First-principles data

[DFT-r2SCAN] baddeleyite-type HfO2, interstitial Hf, M_tot = 0 μ_B at q = +2, M_tot = 1 μ_B at q = +1 (remark: a lower electronic state was found; the host also self-traps holes; such energies were too low in their lab check): vertical optical emission energy, defect to valence band, charge +1 before capture = 2.69 eV, vertical optical ionization energy, hole to the valence band, initial charge state +2 = 4.22 eV